Calculated properties

## adsorbate-free Mo(110), N atom (bonded to 2 H and C, and to Mo of the surface; donating an H bond to O) of intact adsorbed (3-aminopropyl)triethoxysilane, adsorption density 0.65 nm⁻²
r2SCAN+rVV10 results
bond length N-H: 1.02 Å
bond length N-C: 1.48 Å
bond length N-Mo (to the surface): 2.30 Å
hydrogen-bond length from H to its acceptor (donated to O): 2.21 Å
height above the adsorbate-free surface's top heavy atom: 2.4 Å

## NH2/NH-terminated β-Si3N4(0001) with 6.0 NH2 nm⁻² and 6.0 NH nm⁻², surface N atom (bonded to 2 H and Si, and to Zr of the adsorbate; 0.2 Å above the adsorbate-free surface's top heavy atom) beside the adsorbed product of the step N-H* + Zr(NEtMe)4 → N-Zr(NEtMe)3* + HNEtMe, adsorption density 0.67 nm⁻²
r2SCAN+rVV10 results
remark: the product may have lower forms
bond length N-H: 1.02 Å
bond length N-Si: 1.76 Å
bond length N-Zr (to the adsorbate): 2.72 Å

## NiSi(010) (clean surface, Pnma indexing, b = shortest axis), N atom (bonded to H, C and Si) of intact adsorbed SiH2(NHtBu)2, adsorption density 0.44 nm⁻²
r2SCAN+rVV10 results
remark: the thin slab distorts; the surface is metastable, as it has a lower form
bond length N-H: 1.01 Å
bond length N-C: 1.49 Å
bond length N-Si: 1.70 Å
height above the adsorbate-free surface's top heavy atom: 3.4 Å

## adsorbate-free Pt(111), N atom (in H3N2; bonded to H and N, and to 2 Pt of the surface) of the adsorbed product of the step N2H4 → NHNH2* + H* (N2H4 dissociates at a bond to H), adsorption density 0.94 nm⁻²
r2SCAN+rVV10 results
remark: the program warned about the relaxation's electronic state; the product may have lower forms
bond length N-H: 1.02 Å
bond length N-N: 1.44 Å
bond length N-Pt (to the surface): 2.08 Å
height above the adsorbate-free surface's top heavy atom: 1.5 Å